Calculated properties

compound  symmetry  theory  remark  CBM effective mass [m_e]
InGa3Al2P6  P3m1  revPBE+D3(BJ)  -  0.39
AlNbC2  P6_3mc  DFT (PBEsol)  doubtful: the gap is so narrow that the bands may be inverted  0.36
ordered In0.5Ga0.5S  P-6m2  rSCAN  -  0.19
Sc3GaO6  R3  DFT-LDA  -  1.67